* RbMnVO4 (P63): PBE ρ 3.27 g cm⁻³, ΔE vs. competing phases -34 meV/atom, cohesive energy per atom 5.35 eV per atom
* ordered CsCaBr1.75Cl1.25 (Pm): PBE ρ 3.32 g cm⁻³, ΔE vs. competing phases 1 meV/atom, cohesive energy per atom 3.50 eV per atom